[a model fitted to full electron-phonon transport (PBEsol, on bands fitted to HSE06's)] PbCl2-type BaBrCl (Pnma): optimized power factor S²σ for electron doping (directional mean, model calibrated on full matrix elements) = 1.6 μW/(cm K²)
[a model fitted to full electron-phonon transport (PBEsol, on bands fitted to HSE06's)] GaGeO3 (P-31m): optimized power factor S²σ for electron doping (directional mean, model calibrated on full matrix elements) = 4.1 μW/(cm K²)
[a model fitted to full electron-phonon transport (PBEsol, on bands fitted to HSE06's)] chalcopyrite silver thioaluminate: optimized power factor S²σ for electron doping (directional mean, model calibrated on full matrix elements) = 4.8 μW/(cm K²)
[a model fitted to full electron-phonon transport (PBEsol, on bands fitted to HSE06's)] cesium strontium bromide (Pnma), carriers: electrons: optimized power factor S²σ for electron doping (directional mean, model calibrated on full matrix elements) = 1.4 μW/(cm K²)
[a model fitted to full electron-phonon transport (PBEsol, on bands fitted to HSE06's, with spin-orbit coupling)] ZnBeTe2 (I-42d), carriers: electrons: optimized power factor S²σ for electron doping (directional mean, model calibrated on full matrix elements) = 13 μW/(cm K²)
[a model fitted to full electron-phonon transport (PBEsol, on bands fitted to HSE06's, with spin-orbit coupling)] Cs2HgGeTe4 (I-42m): optimized power factor S²σ for electron doping (directional mean, model calibrated on full matrix elements) = 4.8 μW/(cm K²)
[a model fitted to full electron-phonon transport (PBEsol, on bands fitted to HSE06's)] disilver sulfide (Cmcm): optimized power factor S²σ for electron doping (directional mean, model calibrated on full matrix elements) = 8.7 μW/(cm K²)
[a model fitted to full electron-phonon transport (PBEsol, on bands fitted to HSE06's)] BiTbSe3 (R3m): optimized power factor S²σ for electron doping (directional mean, model calibrated on full matrix elements) = 4.2 μW/(cm K²)
[a model fitted to full electron-phonon transport (PBEsol, on bands fitted to HSE06's)] AlGaAg2S4 (I-4): optimized power factor S²σ for electron doping (directional mean, model calibrated on full matrix elements) = 4.9 μW/(cm K²)
[a model fitted to full electron-phonon transport (PBEsol, on bands fitted to HSE06's)] BaO3 (P-421m), carriers: electrons: optimized power factor S²σ for electron doping (directional mean, model calibrated on full matrix elements) = 2.2 μW/(cm K²)
[a model fitted to full electron-phonon transport (PBEsol, on bands fitted to HSE06's)] hexagonal InGaO3 (P63/mmc): optimized power factor S²σ for electron doping (directional mean, model calibrated on full matrix elements) = 4.4 μW/(cm K²)
[a model fitted to full electron-phonon transport (PBEsol, on bands fitted to HSE06's)] stannic sulfide (R-3m) (remark: not converged): optimized power factor S²σ for electron doping (directional mean, model calibrated on full matrix elements) = 9.2 μW/(cm K²)
[a model fitted to full electron-phonon transport (PBEsol, on bands fitted to HSE06's)] Ba2PCl (R-3m): optimized power factor S²σ for electron doping (directional mean, model calibrated on full matrix elements) = 6.0 μW/(cm K²)
[a model fitted to full electron-phonon transport (PBEsol, on bands fitted to HSE06's)] AlMg2CuSe4 (I-42m): optimized power factor S²σ for electron doping (directional mean, model calibrated on full matrix elements) = 5.3 μW/(cm K²)
[a model fitted to full electron-phonon transport (PBEsol, on bands fitted to HSE06's)] AgK2P (Cmcm): optimized power factor S²σ for electron doping (directional mean, model calibrated on full matrix elements) = 5.0 μW/(cm K²)
[a model fitted to full electron-phonon transport (PBEsol, on bands fitted to HSE06's)] 1T-germanium disulphide (P-3m1): optimized power factor S²σ for electron doping (directional mean, model calibrated on full matrix elements) = 16 μW/(cm K²)
[a model fitted to full electron-phonon transport (PBEsol, on bands fitted to HSE06's)] SnBaLi2Te4 (I-42m): optimized power factor S²σ for electron doping (directional mean, model calibrated on full matrix elements) = 4.3 μW/(cm K²)
[a model fitted to full electron-phonon transport (PBEsol, on bands fitted to HSE06's)] Al3AgAs2Se2 (P-4m2): optimized power factor S²σ for electron doping (directional mean, model calibrated on full matrix elements) = 7.7 μW/(cm K²)
[a model fitted to full electron-phonon transport (PBEsol, on bands fitted to HSE06's)] GaInAg2O4 (P-3m1), carriers: electrons: optimized power factor S²σ for electron doping (directional mean, model calibrated on full matrix elements) = 6.4 μW/(cm K²)
[a model fitted to full electron-phonon transport (PBEsol, on bands fitted to HSE06's)] InZn2AgS4 (I-4), carriers: electrons: optimized power factor S²σ for electron doping (directional mean, model calibrated on full matrix elements) = 4.8 μW/(cm K²)
[a model fitted to full electron-phonon transport (PBEsol, on bands fitted to HSE06's, with spin-orbit coupling)] defect chalcopyrite mercury gallium sulfide: optimized power factor S²σ for electron doping (directional mean, model calibrated on full matrix elements) = 3.8 μW/(cm K²)